Simulation summary

Calculations on barium pyrovanadate (P-1) with r²SCAN, of the electrons alone, at long wavelengths yield a birefringence Δn of 0.055 and a refractive index (RI) of 1.847. With r2SCAN meta-GGA, we obtain for Ru6LiP4 (P-6m2) a calculated Eg of 0.00 eV.